| Formula | Case | Method | Remark | Burstein–Moss shift of the undoped host at the same electron concentration in the rigid-band approximation [eV] | Optical effective mass for the same electron doping modeled by a rigid Fermi-level shift in the undoped host [m0] | Unscreened free-carrier plasma energy from rigid filling of the undoped host's conduction bands to the same electron concentration [eV] |
|---|---|---|---|---|---|---|
| heavily O-doped InN (P6₃mc) at a doping level of 8.9×10²⁰ cm⁻³ (2.78% of N replaced) | periodic array of neutral dopants, at the undoped r2SCAN lattice, no spin-orbit coupling | r2SCAN | the same calculation in HSE06 missed its lab check | 1.741 | 0.426 | 1.70 |